First-principles data

ordered Ga₀.₁₂₅Al₀.₈₇₅N (Cm), Cd at the Ga position, ordered alloy | DD-RSH-CAM | distance from the Cd atom to its nearest neighbour, N (charge +1): 2.08 Å | displacement of the Cd atom from the lattice site (charge +1): 0.10 Å | distance from the Cd atom to its nearest neighbour, N (charge 0): 2.12 Å | displacement of the Cd atom from the lattice site (charge 0): 0.09 Å | distance from the Cd atom to its nearest neighbour, N (charge -1): 2.16 Å | displacement of the Cd atom from the lattice site (charge -1): 0.02 Å